Computed values

crystal & case & functional & remark & local magnetic moment on the Nb atom in charge state -1, within its PAW sphere [μB] \\
\hline
Y3Al5O12 garnet & Y-site Nb & r2SCAN & the spin is unsure & 0.87 \\